DFT results

Ti3Mo2GeC4 in P6_3/mmc by r2SCAN meta-GGA -> density 6.71 g cm⁻³, decomposition energy (negative if stable) 30 meV atom⁻¹, energy of cohesion 6.62 eV/atom, electronic DOS g(E_F) 0.44 per eV per atom
Pt3Hg2Bi2 in R-3m, (0001) surface by RPBE (remark: relaxed again to a volume 8% larger than its try's) -> RPBE adsorption energy of O 1.92 eV, adsorption energy of OOH calculated with the RPBE functional 3.84 eV, relative adsorption energy E_ad(O) − E_ad(OOH) at the RPBE level -1.91 eV
Cu3MgO4 in P4_2/m by r2SCAN+U -> density 5.74 g cm⁻³, decomposition energy (negative if stable) 95 meV atom⁻¹
K2CdTe2 in Ibam, (010) face by r2SCAN+rVV10 -> IP 4.3 eV
Mg7Sc14Zr2Te28Se4 in Cm, non-spin-polarized by r2SCAN+rVV10 -> density 4.80 g cm⁻³, energy of cohesion 4.30 eV/atom
chernovite (YAsO4) by r2SCAN meta-GGA -> net spin moment 0.0 μB per atom
AgAlO2 in Pna21 by derived from HSE06, and from the study of doping limits (r2SCAN, against HSE06's band edges) -> Fermi energy range ΔE_F between the two doping limits 2.40 eV
In4TeSe3 in R3m by r2SCAN+rVV10 -> hydrogenic donor ionization energy E_D 16.4 meV, a_B* of a hydrogen-like donor 44.0 angstrom, static relative permittivity ε_r screening a point charge 9.9
Ti6O11 in C2/m, face: (0 0 1) by r2SCAN meta-GGA -> contribution of {001} to the surface area of the equilibrium crystal shape (ECS) 25 %
Ti2TaO2N3 in Cmcm, Al on Ti's site by the study of a defect (r2SCAN, against HSE06's band edges) -> E_form (mid-gap Fermi level, growth conditions favoring the defect) 1.68 eV
NiHfO4 in P2/c by r2SCAN meta-GGA -> compression modulus 206 GPa
palmierite-type Ba3Nb2O8 in R-3m, (01-15) face by the study of adsorption in HSE06 (starting from r2SCAN's structures) -> DFT-HSE06 adsorption energy of atomic fluorine 1.02 eV
KNaNi2Rh2AlSi3 in P4mm by r2SCAN+rVV10 -> V/N 17 Å³/atom
Ti3Pd2C2 in R-3m by r2SCAN meta-GGA -> G 93 GPa, elastic modulus 239 GPa
BeS in Cc by r2SCAN meta-GGA -> V/N 15 Å³/atom
K4MgBr6 in R-3c by r2SCAN+rVV10 -> net spin moment 0.0 μB per atom